Calculated properties

At the transition-state theory on ωB97M-V//r²SCAN+rVV10 level, pentakis(dimethylamido)tantalum adsorbed on methylated amorphous SiO₂ with 2.8 × 10¹⁴ Si-CH₃/cm² and 1.4 × 10¹⁴ OH/cm² (SiOCH model) (1.45 nm² supercell) (remark: not checked against measurements; one patch of a glass that a learned potential made; the slab may have a lower form) shows an Arrhenius E_des for intact molecular desorption at 250 °C of 0.88 eV, a 150 °C rate constant for desorption as the intact molecule, as log10(k/s⁻¹) of 9.2, a 250 °C rate constant for desorption as the intact molecule, as log10(k/s⁻¹) of 11.2 and a 350 °C rate constant for desorption as the intact molecule, as log10(k/s⁻¹) of 12.5.
According to transition-state theory on optB88-vdW//r²SCAN+rVV10, isopropoxodimethylaluminium adsorbed on a full inhibitor layer of acetic acid (bound by AcOH → C2H3O2* + ½ H2; 7.4 per nm²) on bare W(110) slab (1.48 nm² supercell) (remark: not checked against measurements; with estimated vibrations) has an Arrhenius E_des for intact molecular desorption at 250 °C of 1.50 eV, a 150 °C rate constant for desorption as the intact molecule, as log10(k/s⁻¹) of 2.0, a 250 °C rate constant for desorption as the intact molecule, as log10(k/s⁻¹) of 5.4 and a 350 °C rate constant for desorption as the intact molecule, as log10(k/s⁻¹) of 7.7.
At the transition-state theory on HSE06-D3(BJ)//r²SCAN+rVV10 level, (1-ethyl-1,4-cyclohexadiene)(ethylbenzene)ruthenium adsorbed on NH₂/NH-terminated amorphous Si₃N₄ (4.3 NH₂/nm², 4.3 NH/nm²) (1.16 nm² supercell) (remark: not checked against measurements; crowded by its periodic images; one patch of a glass that a learned potential made; the slab has a lower form) shows an Arrhenius E_des for intact molecular desorption at 250 °C of 1.05 eV, a 150 °C rate constant for desorption as the intact molecule, as log10(k/s⁻¹) of 5.7, a 250 °C rate constant for desorption as the intact molecule, as log10(k/s⁻¹) of 8.1, a 350 °C rate constant for desorption as the intact molecule, as log10(k/s⁻¹) of 9.7 and a 450 °C rate constant for desorption as the intact molecule, as log10(k/s⁻¹) of 10.8.
According to transition-state theory on HSE06-D3(BJ)//r²SCAN+rVV10, tricarbonyl(2,3-dimethylbutadiene)ruthenium adsorbed on amorphous Al2O3 with 7.2 OH per nm² (1.11 nm² cell) (remark: not checked against measurements; one patch of a glass that a learned potential made; the slab has a lower form) has an Arrhenius E_des for intact molecular desorption at 250 °C of 0.93 eV, a 150 °C rate constant for desorption as the intact molecule, as log10(k/s⁻¹) of 7.1, a 250 °C rate constant for desorption as the intact molecule, as log10(k/s⁻¹) of 9.2, a 350 °C rate constant for desorption as the intact molecule, as log10(k/s⁻¹) of 10.6 and a 450 °C rate constant for desorption as the intact molecule, as log10(k/s⁻¹) of 11.6.
According to transition-state theory on optB88-vdW//r²SCAN+rVV10, MoO2Cl2 adsorbed on bare Ru(0001) slab (1.01 nm² supercell) (remark: not checked against measurements; the adsorbed molecule has a nearly broken bond) has an Arrhenius E_des for intact molecular desorption at 250 °C of 2.89 eV, a 150 °C rate constant for desorption as the intact molecule, as log10(k/s⁻¹) of -16.6, a 250 °C rate constant for desorption as the intact molecule, as log10(k/s⁻¹) of -10.0, a 350 °C rate constant for desorption as the intact molecule, as log10(k/s⁻¹) of -5.5 and a 450 °C rate constant for desorption as the intact molecule, as log10(k/s⁻¹) of -2.4.
At the transition-state theory on r²SCAN+rVV10 level, pivalic acid adsorbed on amorphous HfO₂ with 6.7×10¹⁴ OH/cm² (1.19 nm² supercell) (remark: not checked against measurements; one patch of a glass that a learned potential made) shows an Arrhenius E_des for intact molecular desorption at 250 °C of 1.50 eV, a log10 of the frequency factor for molecular desorption in s⁻¹ at 250 °C of 18.2, a 150 °C rate constant for desorption as the intact molecule, as log10(k/s⁻¹) of 0.2, a 250 °C rate constant for desorption as the intact molecule, as log10(k/s⁻¹) of 3.7, a 350 °C rate constant for desorption as the intact molecule, as log10(k/s⁻¹) of 6.0 and a 450 °C rate constant for desorption as the intact molecule, as log10(k/s⁻¹) of 7.6.